Calculated properties

Compound; Space group; System; Functional; Remark; ²⁷Al isotropic hyperfine coupling constant [MHz]; ²⁷Al anisotropic hyperfine constant b (A∥ = a + 2b) [MHz]
wurtzite AlN; P63mc; Cd on Al's site, charge 0, spin 1/2, about C3v symmetry, nucleus: Al with 4 N at 1.89 to 1.92 Å, 7.14 Å from the atom with the most spin; PBEsol on HSE06 geometries; the isotropic part lacks core polarization; 2.59; 0.60
corundum (alumina); -; Zn_{Al}–Vac_{O} complex, charge 0, spin 1/2, about C1 symmetry, nucleus: Al with 5 O at 1.80 to 1.96 Å, 3.33 Å from the atom with the most spin; PBEsol on HSE06 geometries; the isotropic part lacks core polarization; 39.3; 5.89